Simulation summary

| Formula | Symmetry | System | Functional | Remark | Result |
|---|---|---|---|---|---|
| one Ni atom on a free-standing 1H-WS₂ sheet with a WS3 vacancy complex cut from the top side, three S neighbours of the missing W being absent | - | - | HSE06+rVV10 on r2SCAN+rVV10 geometries | the same calculation in r2SCAN+rVV10 missed its lab check | binding energy (at its deepest site, against the free atom, positive if bound) 4.45 eV; energy relative to the free atom (at the transition state for passing through) -4.31 eV; energy relative to an adatom on the pristine sheet (at its deepest site) -2.37 eV; energy relative to an adatom on the pristine sheet (at the transition state for passing through) -2.23 eV |
| one Mg atom on free-standing monolayer 1T-PtSe2 with one Se vacancy in the upper face | - | - | HSE06+rVV10 on r2SCAN+rVV10 geometries | the same calculation in r2SCAN+rVV10 missed its lab check | binding energy (at its deepest site, against the free atom, positive if bound) 2.81 eV; energy relative to the free atom (at the transition state for passing through) -1.10 eV; energy relative to an adatom on the pristine sheet (at its deepest site) -2.00 eV; energy relative to an adatom on the pristine sheet (at the transition state for passing through) -0.29 eV |
| one In atom on a free-standing 1H-MoS₂ sheet with a MoS3 vacancy complex cut from the top side, three S neighbours of the missing Mo being absent | - | - | r2SCAN+rVV10 | this method missed its lab check | binding energy (at its deepest site, against the free atom, positive if bound) 2.65 eV; energy relative to the free atom (at the transition state for passing through) -2.08 eV; energy relative to bulk In (at its deepest site) -0.01 eV; energy relative to bulk In (at the transition state for passing through) 0.56 eV; energy relative to an adatom on the pristine sheet (at its deepest site) -1.25 eV; energy relative to an adatom on the pristine sheet (at the transition state for passing through) -0.68 eV |
| single V atom on freestanding 1T-HfS₂ monolayer with one S vacancy in the top S layer | - | - | r2SCAN+rVV10 | this method missed its lab check | binding energy (at its deepest site, against the free atom, positive if bound) 3.68 eV; energy relative to the free atom (at the transition state for passing through) -1.46 eV; energy relative to bulk V (at its deepest site) 1.23 eV; energy relative to bulk V (at the transition state for passing through) 3.45 eV; energy relative to an adatom on the pristine sheet (at its deepest site) -0.37 eV; energy relative to an adatom on the pristine sheet (at the transition state for passing through) 1.85 eV |
| one Ga atom on free-standing monolayer h-BN with a four-atom hole (one B and its three neighbours) | - | - | rev-vdW-DF2 on r2SCAN+rVV10 geometries | the same calculation in r2SCAN+rVV10 missed its lab check | binding energy (at its deepest site, against the free atom, positive if bound) 1.16 eV; energy relative to an adatom on the pristine sheet (at its deepest site) -0.86 eV |
| Pt adatom on a free-standing 1H-MoTe₂ monolayer with a V_Te2 column vacancy (top and bottom Te of the same column missing) | - | - | RPBE on r2SCAN+rVV10 geometries | the same calculation in r2SCAN+rVV10 missed its lab check | binding energy (at its deepest site, against the free atom, positive if bound) 4.79 eV; energy relative to the free atom (at the transition state for passing through) -3.82 eV; energy relative to an adatom on the pristine sheet (at its deepest site) -2.16 eV; energy relative to an adatom on the pristine sheet (at the transition state for passing through) -1.19 eV |
| one Ti atom on a perfect, vacancy-free 1T-ZrS₂ ML sheet (freestanding) | - | - | HSE06+rVV10 on r2SCAN+rVV10 geometries | the same calculation in r2SCAN+rVV10 missed its lab check; may not be converged | binding energy (at its deepest site, against the free atom, positive if bound) 4.24 eV; energy relative to the free atom (at the transition state for passing through) -1.37 eV |
| copper | Fm-3m | Ru_Cu + H_i defect complex, supercell of 108 sites, pair distance 3.20 Å, 3 shared host neighbours, H with 6 neighbouring Cu | PBEsol on rescaled r2SCAN geometries | not checked against measurements | binding energy (positive if they attract) -0.070 eV |